Simulation summary

| Formula | Case | Theory | Remark | ⟨d⟩ of the stretching bonds [Å] |
|---|---|---|---|---|
| amorphous SiO$_2$ surface model (OH coverage = 4.1 nm⁻²) | band of the antisymmetric Si-O stretch of O bonded to two Si (mixed with the O-C stretch of CH3 bonded to O; one mode per cell) at the reacting site after the step O-H* + SiPh(OMe)3 → O-SiPh(OMe)2* + MeOH, cell area 1.5 nm² | rev-vdW-DF2 | one small patch, and a learned potential made the glass; the product may have lower forms | 1.655 |